First-principles data

Q: What does PBEsol give for HfPt5Pb2 (space group I4/mmm, No. 139) (remark: doubtful: the cell and its end members may not have kept one structure)?
A: The mixing energy relative to Hf3Pb and Pt3Pb in the Pm-3m structure is -180.1 meV per atom.